Calculated properties

Within DFT-HSE06, B_{N}-B_{N} in hexagonal boron nitride (at the measured lattice, charge +1, spin 1/2, about Cs symmetry, nucleus: B with 2 N at 1.44 to 1.45 Å and 1 B at 1.79 Å, 1.79 Å from the atom with the most spin, mean of 2 alike) is found to have a ¹¹B quadrupolar coupling constant CQ of 3.55 MHz, an EFG asymmetry parameter η of 0.42, a site spin magnetisation (Voronoi-cell integration) of 0.006 electrons, a s-orbital spin population in the atom's PAW sphere of -0.002 electrons and an atomic p spin population ρp (PAW sphere) of -0.003 electrons.